DFT results

Crystal; Symmetry; Case; Theory; Remark; Result
GaAlAs2 (P-4m2) with Te on 1.56% of the As sites (3.4×10²⁰ cm⁻³); -; ordered alloy, periodic array of neutral dopants, at the undoped r2SCAN lattice, no spin-orbit coupling; r2SCAN; not checked against measurements; rms electron–defect scattering matrix element of the dopant multiplied by supercell volume Ω, for q = 1.11 Å⁻¹ at 0.00 eV from the conduction band edge 17 eV Å³
aluminum nitride (AlN); -; Hf–C complex (Hf_Al–C_N), charge 0, atom: C with 3 Al at 1.92 Å and 1 Hf at 2.03 Å, part of the defect; HSE06 ΔSCF on r2SCAN geometries; such values missed their lab check; C 1s core-level binding energy shift relative to substitutional C on the N site in charge state -1 0.99 eV
Si(110) slab with the remaining surface sites capped by H atoms; -; "reaction AsH2* + H* → AsH* + H2(g) (elimination from an adsorbed fragment; the group's H leaves with the other site's H) at two bonded surface atoms (Ge-AsH2 and Ge-H), in-plane supercell area of 1.25 nm²"; r2SCAN+rVV10; -; ZPE correction to E_a -0.10 eV
4H-silicon carbide; P6_3mc; Be–Al complex (Be_Si–Al_Si), 4H polytype, charge -1, spin 1, on the hexagonal site of Si and the hexagonal site of Si, about C1 symmetry, nucleus: Si with 4 C at 1.84 to 1.90 Å, 1.87 Å from the atom with the most spin; DD-PBE0 on HSE06 geometries; the ground state is unsure; integrated spin magnetization in the atom's Voronoi volume 0.007 electrons
m-hafnium oxide; -; Si–S complex (Si_Hf–S_O), charge +1, spin 1/2, on the O site with 4 Hf at a mean 2.20 Å, about C1 symmetry, nucleus: O with 3 Hf at 2.12 to 2.19 Å and 1 S at 2.35 Å, 2.35 Å from the atom with the most spin; HSE06; this charge is never the stable one; "a_iso(¹⁷O) -83.1 MHz; axial component of the ¹⁷O hyperfine tensor, (A∥ − A_iso)/2 -59.1 MHz; ¹⁷O NQCC -5.24 MHz; electric field gradient asymmetry parameter 0.10; integrated spin magnetization in the atom's Voronoi volume 0.358 electrons; spin-up minus spin-down s occupation in the atom's PAW sphere 0.012 electrons"
GaN(10-10) with 1.0 × 10¹⁴ OH cm⁻² replaced by Br, starting from one OH per top Ga and one H per top N; -; surface area of 0.99 nm² per cell; r2SCAN+rVV10; -; E_vac(modified) − E_vac(unmodified), each relative to the potential deep in the slab 0.27 eV
Ge(100)-(2×1), with one Cl on each dimer atom; -; "etch step (*Ge)GeCl3 + Br(g) → *Ge• + GeBrCl3(g) (Br• breaking the last Ge-Ge back bond; once the site has reacted with 2 Cl2), 1.28 nm² cell"; RPBE//r2SCAN+rVV10; "r2SCAN+rVV10 missed its lab check on barriers; includes the strain of a crowded layer; semilocal DFT tends to lower or remove radicals' barriers; without the halogen atom's spin-orbit coupling"; TS energy relative to separated reactants 0.48 eV
cubic Y2O3; Ia-3; N on O's site next to interstitial H, charge -1, spin 1/2, about C1 symmetry, nucleus: O with 4 Y at 2.22 to 2.29 Å, 2.25 Å from the atom with the most spin; PBEsol on HSE06 geometries; this charge is never the stable one; "a_iso(¹⁷O) -12.1 MHz; axial component of the ¹⁷O hyperfine tensor, (A∥ − A_iso)/2 -2.74 MHz; ¹⁷O NQCC -0.99 MHz; integrated spin magnetization in the atom's Voronoi volume 0.054 electrons"
non-crystalline Ga-Zn oxide of metal composition Ga:Zn = 1:2; -; "O atom (bonded to 1 Ga and 3 Zn; 3.30 Å from the defect) at an O vacancy with one H 2.6 Å away (charge -1; as H on metal; the missing O was bonded to 4 Zn; the metals nearest to the vacant site are Zn at 1.5 Å, Zn at 1.6 Å, Zn at 1.8 Å, Zn at 2.1 Å and Zn at 3.5 Å)"; HSE06 on r2SCAN geometries; "such values missed their lab check; a learned potential made the glass; metals trap two of the electrons, and in HSE06 such forms are almost never as stable as charge +1"; oxygen-17 quadrupolar coupling C_Q -2.16 MHz
hydroxylated α-Al2O3(0001) surface with 15.3 bridging OH groups per nm²; -; "band of the Al-O stretch of OH bonded to two Al (the higher in wavenumber of 2 such; 3 modes per cell) at the reacting site after the step O-H* + Hf(MeCp)2Me(OMe) → O-Hf(MeCp)2(OMe)* + CH4, in-plane cell area of 1.4 nm²"; rev-vdW-DF2; "such values missed their lab check in r2SCAN+rVV10; the product may have lower forms"; harmonic band position averaged over modes with intensities as weights 703 1/cm
TaP; I41md; free-standing 1.14 nm thick (001) film, 8 atomic layers, unlike faces with the top one Ta-terminated, with 9 N atoms/nm² adsorbed in an ordered layer on the top face, 300 K, current along the less conductive in-plane <100> axis; PBEsol on rescaled r2SCAN geometries; "not checked against measurements; for the clean film: functionals differ widely on its moments"; fraction of the adsorbate-free film's ballistic conductance along the same lattice direction 0.785
In-Ga-Zn oxide (amorphous, 3:2:1 metal atomic ratio); -; "Ga atom (bonded to 4 O; to 5 O without the defect; 2.40 Å from the defect) at an O vacancy (charge +2; the missing O was bonded to 1 In and 2 Ga; nearest metals In at 2.2 Å, Ga at 2.4 Å, Ga at 3.2 Å, In at 3.7 Å and Ga at 3.8 Å)"; r2SCAN; "not checked against measurements; a learned potential made the glass; without the cell's charged background, about 0.2 eV higher per unit of positive charge; with the core hole its sign may differ"; "initial-state ΔBE(Ga 1s) vs. the Ga mean in the defect-free film 0.05 eV; initial-state contribution to the Ga 1s binding energy shift, referenced to the same atom with no defect present 0.06 eV"